DFT-HSE06 predicts that a vacancy of Ge next to interstitial F in diamond-cubic Ge (Fd-3m) (in its lowest form at each charge) (remark: a charge isn't stable at this strain) has a transition level above the valence band top at +2% biaxial strain in the (001) plane in the most favourable orientation (+1/0) of -0.039 eV.